DFT results

Q: What does GFN1-xTB (tight binding) give for InGa2Al3P6 in P-4m2?
A: The atomic volume is 22.4 Å3/atom.

Task: estimate the HSE06 result for ZrNbGe in P4/nmm.
Answer: atomic volume 18.5 Å3/atom

Task: estimate the HSE06 result for hcp Ru in P63/mmc (remark: without LO-TO splitting).
Answer: highest Γ-point phonon frequency 261 cm^-1

Q: What does LDA give for W5TaN6 in P3m1?
A: The ΔH_f is -0.72 eV/atom.

Q: What does PBEsol give for In7P2As3Sb2 in R3m?
A: The atomic volume is 29.1 Å3/atom.

Q: What does r2SCAN give for CsAcF4 in P4/mmm (+3% uniaxial strain along [001])?
A: The low-frequency dielectric constant is 7.7.

Task: estimate the r2SCAN result for Ta3Mo5 in P4mm.
Answer: phonon resistivity ρ_ph perpendicular to c at T = 300 K 5.691 μΩ cm, phonon contribution to the c-axis resistivity at 300 K 10.46 μΩ cm, electron-phonon coupling constant λ 0.232 and electron mean free path (EMFP) at 300 K 16.42 nm

Task: estimate the LDA result for CaLaZnCu in P3m1.
Answer: DOS within ~0.2 eV of E_F 0.838 states/eV per atom

Task: estimate the PBEsol result for CaBi2ZrO6 in R3 (remark: without LO-TO splitting).
Answer: highest Γ-point phonon frequency 629 cm^-1

Q: What does AM05 give for B2CO in I-42d (at 10 GPa)?
A: The theoretical min. direct gap is 3.546 eV.

Task: estimate the SCAN result for Ba2PtSi in R3m.
Answer: DOS within ~0.2 eV of E_F 0.751 states/eV per atom and mean carrier speed at the Fermi energy 2.808 10⁵ m/s

Task: estimate the PBEsol result for Zr2RuZn2 in I4/mmm.
Answer: basal-plane ρλ 16.14 10⁻¹⁶ Ω m², ρ × λ parallel to the c axis 26.52 10⁻¹⁶ Ω m², Hill-averaged Poisson ratio 0.375, longitudinal sound velocity v_l (polycrystalline) 4.623 km s⁻¹, transverse sound velocity v_t of the polycrystalline aggregate 2.068 km s⁻¹ and elastic Debye temperature θ_D 270.3 K